Calculated properties

- tetragonal LaH [P42/mmc, tetragonal]: r²SCAN+rVV10 current spin polarization P (majority minus minority) 0.0 %, rms group velocity of electrons at the Fermi energy 4.34 10⁵ m/s, ωp,min over all directions 3.54 eV, ρλ 15.8 10⁻¹⁶ Ω m², ρλ along the best axis 14.9 10⁻¹⁶ Ω m², worst-axis ρλ product 18.0 10⁻¹⁶ Ω m²
- orthorhombic TlCaBr2Cl [Amm2, orthorhombic]: a switching path (energies and Berry phases in r²SCAN+rVV10) theoretical polarization switching field 7.9 MV/cm